DFT results

Within isotropic Eliashberg theory in r2SCAN, tetragonal PdNiLu2 (space group No. 123) is found to have a superconducting temperature by isotropic Eliashberg theory in r2SCAN of 0.0 K.
rhombohedral Al5Sr5Si3H2 (space group No. 160) was studied in isotropic Eliashberg theory in r2SCAN, where its superconducting temperature by isotropic Eliashberg theory in r2SCAN equals 1.1 K.
Re3Pd (space group P63/mmc) was studied in isotropic Eliashberg theory in r2SCAN, where its superconducting temperature by isotropic Eliashberg theory in r2SCAN equals 0.0 K.
cubic BeCu (space group No. 221) was studied in isotropic Eliashberg theory in r2SCAN, where its superconducting temperature by isotropic Eliashberg theory in r2SCAN equals 0.0 K.
hexagonal Zn3Ru (space group No. 194) was studied in isotropic Eliashberg theory in r2SCAN, where its superconducting temperature by isotropic Eliashberg theory in r2SCAN equals 0.5 K.
LiTi2Rh4In (space group P4/mmm) was studied in isotropic Eliashberg theory in r2SCAN, where its superconducting temperature by isotropic Eliashberg theory in r2SCAN equals 0.0 K.
Within isotropic Eliashberg theory in r2SCAN, cubic Al3Mg (space group No. 221) is found to have a superconducting temperature by isotropic Eliashberg theory in r2SCAN of 0.4 K.
hexagonal Hf4AsSe3 (space group No. 187) was studied in isotropic Eliashberg theory in r2SCAN, where its superconducting temperature by isotropic Eliashberg theory in r2SCAN equals 0.8 K.
Within isotropic Eliashberg theory in r2SCAN, tetragonal ZrAs2 (space group No. 129) is found to have a superconducting temperature by isotropic Eliashberg theory in r2SCAN of 1.5 K.
cubic Zn5Pt4Ge3 (space group No. 215) was studied in isotropic Eliashberg theory in r2SCAN, where its superconducting temperature by isotropic Eliashberg theory in r2SCAN equals 3.3 K.
Within isotropic Eliashberg theory in r2SCAN, AgAu2 (space group I4/mmm) is found to have a superconducting temperature by isotropic Eliashberg theory in r2SCAN of 0.0 K.
Within isotropic Eliashberg theory in r2SCAN, Li2PtH3 (space group Immm) is found to have a superconducting temperature by isotropic Eliashberg theory in r2SCAN of 0.1 K.
Within isotropic Eliashberg theory in r2SCAN, rhombohedral Sn3CdP8 (space group No. 148) is found to have a superconducting temperature by isotropic Eliashberg theory in r2SCAN of 0.0 K.
Within isotropic Eliashberg theory in r2SCAN, hexagonal CdLi2B2 (space group No. 187) is found to have a superconducting temperature by isotropic Eliashberg theory in r2SCAN of 3.2 K.
tetragonal InPt5Si (space group No. 123) was studied in isotropic Eliashberg theory in r2SCAN, where its superconducting temperature by isotropic Eliashberg theory in r2SCAN equals 0.0 K.
tetragonal AuAgPd2 (space group No. 139) was studied in isotropic Eliashberg theory in r2SCAN, where its superconducting temperature by isotropic Eliashberg theory in r2SCAN equals 0.0 K.